In₂AgPo₃At (#8); r2SCAN+rVV10; per-atom electron population of the occupied Ag(4d) states 9.9; normalized first moment of the occupied Ag 4d projected density of states about the VBM -3.98 eV; per-atom electron population of the occupied In(5s) states 1.2; normalized first moment of the occupied In 5s projected density of states about the VBM -5.82 eV; per-atom electron population of the occupied In(5p) states 1.7; normalized first moment of the occupied In 5p projected density of states about the VBM -4.20 eV
AuAg₂PdBa₈ (#10); r²SCAN; per-atom electron population of the occupied Ba(5p) states 6.0; occupied Ba 5p band center relative to the Fermi level -14.66 eV; per-atom electron population of the occupied Pd(4d) states 9.7; occupied Pd 4d band center relative to the Fermi level -3.01 eV; per-atom electron population of the occupied Ag(4d) states 9.9; occupied Ag 4d band center relative to the Fermi level -5.22 eV
CoSb₂F₁₂ (cobalt(II) hexafluoroantimonate) (#2); r2SCAN+U+rVV10; per-atom electron population of the occupied Co(3d) states 7.1; normalized first moment of the occupied Co 3d projected density of states about the VBM -1.98 eV; per-atom electron population of the occupied Sb(5s) states 0.6; normalized first moment of the occupied Sb 5s projected density of states about the VBM -8.61 eV; per-atom electron population of the occupied Sb(5p) states 0.8; normalized first moment of the occupied Sb 5p projected density of states about the VBM -5.22 eV
Au4SnBi2Sb (I4/mmm); r2SCAN+rVV10; per-atom electron population of the occupied Sb(5p) states 3.4; occupied Sb 5p band center relative to the Fermi level -3.35 eV